Simulation summary

HSE06 predicts that Rb2TlLu2F9 [P-3m1] has a calculated direct band gap of 6.70 eV, a mass density of 5.29 g/cm³ and an energy relative to competing phases of 85 meV atom⁻¹.
r2SCAN gives SrN [C2/m] a calculated electronic band gap of 0.57 eV.
PBEsol, harmonic gives Tl3InCl6 [R-3] a PBEsol frequency of the lowest zone-center optical mode (imaginary given as negative) of 34 cm⁻¹, an ω_max(Γ) (PBEsol, no NAC) of 265 cm⁻¹, a minimum phonon wavenumber over wave vectors that double the unit cell (DFT-PBEsol, negative when imaginary) of 6 cm⁻¹, a GGA-PBEsol frequency of the leading phonon instability (negative, 0 if absent) of 0 cm⁻¹, an upper edge of the PBEsol phonon spectrum of 273 cm⁻¹ and a centroid of the PBEsol phonon density of states of 104 cm⁻¹.
r2SCAN gives Pb2O3 [P63] a calculated electronic band gap of 1.67 eV.